Computed values

| formula | case | theory | remark | result |
|---|---|---|---|---|
| a shorted capacitor of polar (Pca21) Hf0.5Zr0.5O2 (111) between Ir(111) electrodes | 6 cation planes thick, ordered alloy, fcc Ir strained to fit the film, abrupt single-domain model, polarization counted from cubic fluorite, with 1/2 N added for each outermost cation at its top interface | RPBE on r²SCAN+rVV10 geometries | not checked against measurements | difference between the polarities in the two interfaces' mean electron barrier (polarized up minus down) -0.32 eV; energy difference between the polarities (polarized up minus down) 0.07 J/m² |
| MFM capacitor at V = 0 (film: Pca21 Hf0.5Zr0.5O2 (001), both electrodes: Mo (110)) | 8 cation planes thick, ordered alloy, bcc Mo strained to fit the film, abrupt single-domain model, polarization counted from cubic fluorite, with Hf in place of all the outermost cations at its top interface | LDA on r²SCAN+rVV10 geometries | not checked against measurements | difference between the polarities in the two interfaces' mean electron barrier (polarized up minus down) -0.03 eV; energy difference between the polarities (polarized up minus down) -0.01 J/m² |
| a shorted capacitor of wurtzite Al0.67Sc0.33N (0001) between Mo(110) electrodes | 8 cation planes thick, ordered alloy with zigzag chains of the rarer cation, bcc Mo strained to fit the film, abrupt single-domain model, with Sc in place of all the outermost cations at its top interface | TASK on r²SCAN+rVV10 geometries | not checked against measurements; carriers spilled into the film in r2SCAN+rVV10, so barriers and fields reflect a pinned band edge, not the interface | difference between the polarities in the two interfaces' mean electron barrier (polarized up minus down) 1.24 eV |
| a shorted capacitor of polar (Pca21) HfO2 (001) between W(110) electrodes | 8 cation planes thick, bcc W strained to fit the film, abrupt single-domain model, polarization counted from cubic fluorite, with 1/2 O added and 1/2 H added for each outermost cation at its top interface | LDA on r²SCAN+rVV10 geometries | not checked against measurements | difference between the polarities in the two interfaces' mean electron barrier (polarized up minus down) -0.22 eV; energy difference between the polarities (polarized up minus down) 0.03 J/m² |